DFT results

When Na2ThSb2 (P-3m1, no. 164) is calculated with PBEsol+D4+SOC, the mean atomic volume is 30.2 A^3/atom. We ran DFT (r2SCAN) on BaBiSbO6 (P312, no. 149) (constrained to the BaBiAsO6 lattice) and found that its calculated Eg is 2.91 eV. We ran r²SCAN+rVV10 on SrNiF6 (R-3m, no. 166) (-3% (11-20) biaxial strain) and found that its strain energy per atom is 10.90 meV atom⁻¹ and its ⟨σ∥⟩ (tension positive) is -5.354 GPa. When InSnAs (F-43m, no. 216) is calculated with DFT (LDA) (remark: doubtful: the cell is unstable against strain in DFT), the elastic stiffness c11 is 45.03 GPa, the elastic stiffness c12 is 48.28 GPa and the elastic stiffness c44 is -19.20 GPa. We ran DFT (r2SCAN) on ZnCdI4 (P2221) (on the lattice of ZnCdAt4) and found that its lowest zone-centre optic mode frequency (negative when imaginary) is 19.60 cm-1, its average high-frequency dielectric constant is 3.686 and its mean long-wavelength refractive index is 1.920. We ran DFT (r2SCAN) on ordered Ti0.2Hf0.8 (R-3m, no. 166) (constrained to the TiTa4 lattice) and found that its ρλ product along [001] is 5.717 10⁻¹⁶ Ω m². When Ba2Ag2SnAs (P-6m2, no. 187) is calculated with AM05, the average DOS within approximately ±0.2 eV of the Fermi level is 0.574 states/eV per atom. We ran DFT (LDA) on InCuSb (F-43m, no. 216) (constrained to the AgCuSb lattice) (remark: doubtful) and found that its average DOS within approximately ±0.2 eV of the Fermi level is 0.378 states/eV per atom and its average Fermi velocity is 10.32 10⁵ m/s.